## YHfPt4Ga2 (P-6m2)
WC results
density of states within about 0.2 eV of the Fermi energy: 0.482 states/eV per atom

## NaGaSSe (I212121)
SevenNet-0 (machine-learned potential) results
wavenumber of the lowest-lying optical phonon at the Brillouin zone centre (negative if imaginary): 54.07 1/cm

## BaRh2Ga (R-3m)
PET-OMAD-S (machine-learned potential) results
formation energy: -0.4 eV per atom

## NbAuAl2 (P4/mmm), +2% (100) biaxial strain
DFT (PBEsol) results
remark: without LO-TO splitting
highest Γ-point phonon frequency: 326 1/cm

## UCdNAs (R-3m)
HISS results
computed energy band gap: 0.0 eV

## NbVN2 (Pmm2), 2:2 superlattice
HSEsol results
volume: 9 Å³ per atom

## CaLaPTe (R3m)
r2SCAN meta-GGA results
electron effective mass m*: 0.40 mₑ

## SrFe2C2 (I4/mmm)
HISS results
computed energy band gap: 0.0 eV

## Sc2TiZn (P4/mmm)
PET-MAD-S 1.6 (machine-learned potential) results
C44: 65.98 GPa
Hill-averaged Poisson ratio: 0.258
isotropic aggregate VP: 5.458 km/s
polycrystalline shear wave velocity: 3.117 km/s
θD from the mean sound velocity: 381.7 K

## wurtzite InAs (P63mc), +1.6% uniaxial strain along [0001]
GFN1-xTB (tight binding) results
ΔE vs. the undeformed cell: 1.495 meV/atom
tension-positive uniaxial stress: 1.078 GPa

## Ba3Sn2O7 (Cmmm)
r2SCAN meta-GGA results
static dielectric constant: 21

## NiCo2SiGe (P-6m2), under 12 GPa pressure
revTPSS results
volume: 11 Å³ per atom

## SrYAuSeTe2 (Cmcm)
DFT (PBEsol) results
remark: doubtful
electron effective mass m*: 0.55 mₑ

## Sr5AsP7 (Cm)
r2SCAN meta-GGA results
volumetric mass density: 3.550 g/cm3
avg. NN distance rNN: 2.528 Å
cell length a: 7.291 Å
cell parameter along the b axis: 12.49 Å
cell parameter along the c axis: 7.883 Å
angle β between the conventional lattice vectors a and c: 108.1 degrees

## Nb2TaVC4 (R-3m)
DFT (PBEsol) results
remark: without LO-TO splitting
highest Γ-point phonon frequency: 684 1/cm

## ScCu2GaO4 (P-3m1)
PET-OMat-S (machine-learned potential) results
remark: without LO-TO splitting
highest Γ-point phonon frequency: 718 1/cm

## GaAlBAs3 (P3m1)
SOGGA11 results
remark: doubtful: the gap is so narrow that the bands may be inverted
orientationally averaged effective hole mass (harmonic average): 0.155 mₑ

## BeCd2Hg2Te5 (P1)
HSE06 hybrid DFT results
electron effective mass m*: 0.09 mₑ

## RbZn5 (P6/mmm)
AM05 results
density of states within about 0.2 eV of the Fermi energy: 0.418 states/eV per atom

## ZnLaNi2As2 (P-3m1)
r2SCAN meta-GGA results
ρ0λ along c: 16.80 10⁻¹⁶ Ω m²

## NbZrTa2Si2 (I4mm)
HSE06 hybrid DFT results
formation energy: -0.7 eV per atom

## In3Al2P3N2 (R3m)
DFT (PBEsol) results
volume: 19 Å³ per atom

## SrMgYWO6 (Cm)
r2SCAN meta-GGA results
volume: 13 Å³ per atom

## BaCdO2 (P3121)
MACE-MPA-0 (machine-learned potential) results
wavenumber of the lowest-lying optical phonon at the Brillouin zone centre (negative if imaginary): 19.48 1/cm